[r²SCAN+rVV10] NaSr2RuO6 (space group P21/c): highest spin magnetic moment among all atomic sites = 0.617 μB
[GGA-PBEsol] palladium phosphide (Pd4P) (space group I41/a, No. 88), (110) surface, 3.6 Å thick film: surface formation energy = 1.48 J/m^2
[MS0] InGa2Te4 (space group I-4), neutral Te vacancy, 35-atom cell, from the pure elements (remark: doubtful: it includes the strain energy of another functional's geometry): energy of formation = -0.97 eV
[HSE06 hybrid DFT] lead cadmium sulfide (Pb2CdS3) (space group Immm, No. 71): calculated largest gap near E_F = 1.186 eV, calculated gap between the highest occupied and lowest unoccupied levels = 1.186 eV
[r²SCAN+rVV10] Ga3InSSe3, Fe_Ga (next to 1 In, 1 S and 2 Se) in a sheet, site fraction 1/12: electron affinity (EA) = 5.06 eV
[HSE06 hybrid DFT] RuSeTe (space group P21/c, No. 14), Bi_Te, site fraction 1/8: calculated largest gap near E_F = 0.812 eV, calculated gap between the highest occupied and lowest unoccupied levels = 0.000 eV
[GGA-PBEsol] lanthanum nickel copper germanide (La2NiCuGe4) (space group C2, No. 5), Ga_Ge (site 2 of 4), site fraction 1/16: density of states within about 0.4 eV of the Fermi energy = 0.374 states/eV per atom
[MACE-MPA-0 (machine-learned potential)] LaPtPdAl2 intermetallic (space group P4/nmm, No. 129), neutral V_Al (5-fold site), vs. pure elements, 30 atoms/cell: energy of formation = 1.94 eV
[GGA-PBEsol] scandium aluminum silicide (Sc2AlSi2) (space group Immm, No. 71): density of states within about 0.4 eV of the Fermi energy = 0.465 states/eV per atom
[GGA-PBEsol] Hf4SSeZr2 (space group Amm2, No. 38): density of states within about 0.4 eV of the Fermi energy = 0.612 states/eV per atom, G_H = 61.20 GPa, VRH Young's modulus = 159.2 GPa, frequency of the highest optical mode at Γ in the computed cell = 289.1 1/cm, mixing enthalpy with respect to Cmcm ZrHf2S and Cmcm ZrHf2Se = 2.660 meV/atom, polycrystalline Poisson's ratio ν (Hill average) = 0.300
[vdW-DF-cx] rubidium lithium bismuth chloride (RbLi2BiCl6) (space group R-3, No. 148), (11-20) surface, 9.9 Å thick film: ionisation energy = 6.70 eV
[MACE-MPA-0 (machine-learned potential)] lead zirconium tin oxide (Pb3Zr2SnO9) (space group Cm, No. 8): volume per atom = 15.0 Å^3/atom
[GGA-PBEsol] Sc3Pt2Ga3 intermetallic (space group P-62m, No. 189), (10-10) surface, 12.2 Å thick film: surface formation energy = 1.71 J/m^2
[r²SCAN+rVV10] MnPt4Zn3 (space group Pmmm): volume per atom = 14.2 Å^3/atom
[HSEsol] palladium silver phosphide (Pd5AgP) (space group P4/mmm, No. 123), Cd_Ag, site fraction 1/4: density of states within about 0.4 eV of the Fermi energy = 0.325 states/eV per atom
[HSE06 hybrid DFT] layered LiO2Rh: calculated band gap E_g = 3.38 eV
[r²SCAN+SOC] zirconium nickel boride (ZrNi5B2) (space group Immm, No. 71), (100) surface, 6.7 Å thick film: density of states within about 0.2 eV of the Fermi energy = 0.551 states/eV per atom
[r2SCAN meta-GGA] D022 Al3Ta, In_Al (site 2 of 2), site fraction 1/27: density of states within about 0.4 eV of the Fermi energy = 0.167 states/eV per atom
[AM05] Ge7Si (space group Pm), neutral Si-on-Ge antisite (site 6 of 7), 32-atom cell: calculated gap between the highest occupied and lowest unoccupied levels = 0.000 eV
[HSE06 hybrid DFT] CaMg2Cu2 intermetallic, (010)-oriented film, thickness t ≈ 9 Å (ordered-cell indices), In substitution at the outermost Mg sites: vacuum work function = 3.77 eV
[SevenNet-l3i5 (machine-learned potential)] RbLiCd3O4 (space group Cm), neutral O vacancy (site 1 of 4), 27-atom cell, from the pure elements: energy of formation = 2.79 eV
[HSE06 hybrid DFT] Ga4Al4NP7 (space group P1), Cd substituting for Ga (site 1 of 4), 1 in 8 (remark: doubtful: it includes the strain energy of another functional's geometry): substitution energy E_sub = 2.06 eV
[r2SCAN meta-GGA] ZrIr intermetallic (space group P21/m, No. 11), neutral Ir_Zr (14-fold site), supercell size: 32 atoms: density of states within about 0.4 eV of the Fermi energy = 0.512 states/eV per atom
[HSE06 hybrid DFT] lanthanum platinum boride (LaPt3B) (space group Pm, No. 6), neutral B_Pt (12-fold site), vs. pure elements, 30 atoms/cell (remark: doubtful: it includes the strain energy of another functional's geometry): energy of formation = 3.66 eV
[GGA-PBEsol] Pd3Al (space group P4/mbm): mass density = 10.07 g/cm3, mean nearest-neighbour distance = 2.593 Å, length of lattice vector a = 5.386 Å, lattice parameter c = 7.872 Å, Pd–neighbour distance averaged over the 12 closest atoms = 2.737 Å
[r²SCAN+SOC] titanium tungsten niobium oxide (TiW2NbO8) (space group Cmm2, No. 35), (100) surface, 10.1 Å thick film: vacuum work function = 3.91 eV
[DFT-LDA] β-Si2W, Pd_Si, site fraction 1/18 (remark: doubtful: it includes the strain energy of another functional's geometry): substitution energy E_sub = 0.33 eV
[GGA-PBEsol] MgCuIn4 (space group I4/mcm), neutral Cu vacancy, 24-atom cell, from the pure elements: energy of formation = 0.51 eV
[r2SCAN meta-GGA] hafnium zirconium palladium silicide (Hf2ZrPd4Si4) (space group Immm, No. 71): formation enthalpy = -0.90 eV/atom
[GGA-PBEsol] CrIr5 intermetallic, (10-10)-oriented film, t_film ≈ 12 Å, surface ∥ parent {11-20}_hex, Ni replacing the outermost Ir: magnetization M = 0.10 μB per atom
[r2SCAN meta-GGA] 2H-Te2W, Ti_W, doped with 12.5% titanium (remark: doubtful: the moment doesn't fit the electron count, so bands are partly filled on this k-mesh): calculated gap between the highest occupied and lowest unoccupied levels = 0.000 eV
[r2SCAN meta-GGA] AgBr4Cl2CuRb2 (space group I4/mmm, No. 139): calculated largest gap near E_F = 2.471 eV, calculated gap between the highest occupied and lowest unoccupied levels = 0.000 eV